{"compound": "aluminum nitride", "system": "pair made of titanium at the aluminum position and sulfur at the nitrogen position, charge 0, spin 1, about C3v symmetry, nucleus: S with 3 Al at 2.20 Å and 1 Ti at 2.35 Å, part of the defect, 2.35 Å from the atom with the most spin", "method": "DFT-HSE06", "remark": "the isotropic part lacks core polarization", "³³S A-tensor eigenvalue with the smallest absolute value [MHz]": -9.46, "principal component of A(³³S) with the second-largest magnitude [MHz]": -9.46, "sulfur-33 hyperfine interaction principal value of greatest magnitude [MHz]": -10.4}
{"compound": "gallium arsenide", "system": "pair made of a gallium-site vacancy and sulfur at the arsenic position, charge 0, spin 1, about Cs symmetry, nucleus: S with 3 Ga at 2.37 Å, part of the defect, 4.01 Å from the atom with the most spin", "method": "DFT-HSE06", "remark": "the ground state is unsure; the isotropic part lacks core polarization", "³³S A-tensor eigenvalue with the smallest absolute value [MHz]": -0.40, "principal component of A(³³S) with the second-largest magnitude [MHz]": -0.66, "sulfur-33 hyperfine interaction principal value of greatest magnitude [MHz]": -1.07}
{"compound": "alpha-quartz silica", "system": "pair made of sulfur at the oxygen position and aluminum at the silicon position, charge 0, spin 1/2, about C1 symmetry, nucleus: S with 1 Si at 2.12 Å and 1 Al at 2.33 Å, part of the defect and with the most spin", "method": "DFT-HSE06", "remark": "the isotropic part lacks core polarization", "³³S A-tensor eigenvalue with the smallest absolute value [MHz]": -61.3, "principal component of A(³³S) with the second-largest magnitude [MHz]": -62.4, "sulfur-33 hyperfine interaction principal value of greatest magnitude [MHz]": 186}